DFT results

V₂Ru in Cmcm, No. 63 | vdW-DF | computed bandgap 0.0 eV
Sr₃CaRu₂O₉ in P2₁/c, No. 14, zirconium dopant on a strontium site (Zr(Sr)) (site 3 of 3), site fraction 1/12 | MACE-MPA-0 (machine-learned potential) (remark: not the ground state) | substitution energy E_sub -1.7 eV
Ta₃NbV in C2/m, No. 12, (100) face, slab thickness = 19.8 Å | r2SCAN meta-GGA | density of states within about 0.2 eV of the Fermi energy 1.380 states/eV per atom
Y₁₀In₃Sn₃ in P-62m, No. 189, lead dopant on a tin site (Pb(Sn)), site fraction 1/6 | r2SCAN+SOC | density of states within about 0.4 eV of the Fermi energy 0.715 states/eV per atom
Sc2Rh4Pt2B in I4/mmm, neutral Pt-on-Rh antisite, 36-atom cell, from the pure elements | r2SCAN meta-GGA | defect formation enthalpy ΔH_f -0.4 eV
CsK₂Br₃ in P-3m1, No. 164, selenium dopant on a bromine site (Se(Br)) (next to 6 K), site fraction 1/12 | r2SCAN meta-GGA | total spin magnetic moment of the cell 1 Bohr magnetons | max. atomic spin moment m_s 0.823 Bohr magnetons
SrSn₂Te₃ in Immm, No. 71, (100) face, slab thickness = 9.1 Å | DFT (PBEsol) | E_vac − E_VBM 4.2 eV
Ti₆N₂O in P-31m, No. 162, (10-10) face, slab thickness = 8.9 Å | DFT (PBEsol) | density of states within about 0.2 eV of the Fermi energy 0.804 states/eV per atom
TiVSi₄ in C2/m, No. 12, (001) face, slab thickness = 7.1 Å | r2SCAN+rVV10 | electron work function 4.5 eV
La2Ag2SiSn in P3m1 | HSE06 hybrid DFT | density of states within about 0.2 eV of the Fermi energy 0.126 states/eV per atom
Mn₂HfWO₈ in Cmmm, No. 65, nitrogen dopant on an oxygen site (N(O)) (next to 2 Mn and 1 W), site fraction 1/16 | PBEsol+DMFT (remark: not the ground state) | largest screened d-shell local moment in the paramagnetic phase 3.772 Bohr magnetons | largest instantaneous d-shell moment m_inst 3.876 Bohr magnetons
Ag₃NO₃Se in R3c, No. 161 | HSE06 hybrid DFT | computed max. energy gap near E_F 2.022 eV | computed E_gap (HOMO-LUMO) 2.022 eV